[r2SCAN+rVV10] unsupported (-111) nanosheet comprising 6 cationic layers of m-Hf0.5Zr0.5O2 (P21/c), Hf and Zr on alternating planes, bare faces, 2 In_Hf + 1 V_O in each 44 Å² cell, dopants at the film centre (remark: not checked against measurements): mean change on doping in the bond vectors of cation layer 1 (counted from the surface, mean of both faces) = 0.02 Å, mean change on doping in the bond vectors of cation layer 2 (counted from the surface, mean of both faces) = 0.04 Å, mean change on doping in the bond vectors of cation layer 3 (counted from the surface, mean of both faces) = 0.24 Å
[r2SCAN+rVV10] free-standing Hf0.5Zr0.5O2 slab (parent phase: tetragonal P42/nmc, orientation: (101), cation layers: 6), indexed on a 3.6 × 3.6 × 5.2 Å cell, Hf and Zr in alternate planes, with 2 H2O taken up on each face, doped with 1 Si for Hf per 45 Å² cell, dopants in the second cation layer at the face with the higher vacuum level before doping (remark: not checked against measurements; sensitive to the arrangement of H): mean change on doping in the bond vectors of cation layer 1 (counted from the face with the higher vacuum level before doping) = 0.21 Å, mean change on doping in the bond vectors of cation layer 2 (counted from the face with the higher vacuum level before doping) = 0.30 Å, mean change on doping in the bond vectors of cation layer 3 (counted from the face with the higher vacuum level before doping) = 0.15 Å, mean change on doping in the bond vectors of cation layer 4 (counted from the face with the higher vacuum level before doping) = 0.05 Å, mean change on doping in the bond vectors of cation layer 5 (counted from the face with the higher vacuum level before doping) = 0.02 Å, mean change on doping in the bond vectors of cation layer 6 (counted from the face with the higher vacuum level before doping) = 0.01 Å
[r2SCAN+rVV10] unsupported (111) nanosheet comprising 6 cationic layers of m-ZrO2 (P21/c), unpassivated, 49 Å² surface cell containing 2 La_Zr and 1 oxygen vacancy, dopants mid-slab (remark: not checked against measurements): mean change on doping in the bond vectors of cation layer 1 (counted from the surface, mean of both faces) = 0.10 Å, mean change on doping in the bond vectors of cation layer 2 (counted from the surface, mean of both faces) = 0.20 Å, mean change on doping in the bond vectors of cation layer 3 (counted from the surface, mean of both faces) = 0.45 Å
[r2SCAN+rVV10] unsupported (001) nanosheet comprising 6 cationic layers of m-HfO2 (P21/c), unpassivated slab, 2×1 in-plane supercell, 1 La in place of Hf and 1 H interstitial per 53 Å², dopants in the second cation plane (remark: not checked against measurements; includes a lasting rearrangement of the host; includes a move of the H to the surface): mean change on doping in the bond vectors of cation layer 1 (counted from the face near the dopants) = 0.64 Å, mean change on doping in the bond vectors of cation layer 2 (counted from the face near the dopants) = 0.38 Å, mean change on doping in the bond vectors of cation layer 3 (counted from the face near the dopants) = 0.12 Å, mean change on doping in the bond vectors of cation layer 4 (counted from the face near the dopants) = 0.05 Å, mean change on doping in the bond vectors of cation layer 5 (counted from the face near the dopants) = 0.03 Å, mean change on doping in the bond vectors of cation layer 6 (counted from the face near the dopants) = 0.02 Å
[r2SCAN+rVV10] unsupported (001) nanosheet comprising 6 cationic layers of m-ZrO2 (P21/c), 2×1 cell, bare, 1 Si_Zr per 54 Å² cell, dopants in the second cation layer (remark: not checked against measurements): mean change on doping in the bond vectors of cation layer 1 (counted from the face near the dopants) = 0.53 Å, mean change on doping in the bond vectors of cation layer 2 (counted from the face near the dopants) = 0.55 Å, mean change on doping in the bond vectors of cation layer 3 (counted from the face near the dopants) = 0.16 Å, mean change on doping in the bond vectors of cation layer 4 (counted from the face near the dopants) = 0.06 Å, mean change on doping in the bond vectors of cation layer 5 (counted from the face near the dopants) = 0.03 Å, mean change on doping in the bond vectors of cation layer 6 (counted from the face near the dopants) = 0.02 Å